CsRbNiBi2 in No. 63 | PET-OMat-S+D3(BJ) (machine-learned potential) | transverse speed of sound in a polycrystal 1.175 km/s | elastic Debye temperature 118.2 K
Au2Ag(100) slab in No. 62, 5.8 Å thick | r2SCAN+SOC | density of states within about 0.2 eV of the Fermi level 0.297 states/eV per atom
PbZrO3 in No. 74, substitutional Au impurity at the Pb site, substitution level 1/8 | LC-ωPBE (remark: doubtful) | calculated widest gap near the Fermi level 4.744 eV
In2Al3PAs4 in No. 119, substitutional Sb impurity at the As site (site 1 of 2), substitution level 1/12 | GW (G0W0@r2SCAN) | calculated widest gap near the Fermi level 1.674 eV | calculated gap between filled and empty levels 1.674 eV
ordered Sn0.25Si0.75 in No. 1 | GGA-PBEsol | onset of strong absorption (10 per μm) 1.217 eV | reflectance at 589 nm 62.93 % | refractive index at 589 nm 6.322 | extinction coefficient at 589 nm 3.822 | refractive index at 193 nm 0.616 | extinction coefficient at 193 nm 2.520
NiAu4Cu5(110) slab in No. 123, 7.9 Å thick | r²SCAN | surface energy 1.42 J/m²
Ca2Pt2GaSn3(010) slab in No. 8, 4.4 Å thick | r²SCAN (remark: doubtful) | density of states within about 0.2 eV of the Fermi level 0.298 states/eV per atom
NbCo2(10-10) slab in No. 194, 8.2 Å thick | GGA-PBEsol | density of states within about 0.2 eV of the Fermi level 1.480 states/eV per atom | spin polarisation near the Fermi level 0.85 % | largest spin moment on one atom 0.758 μB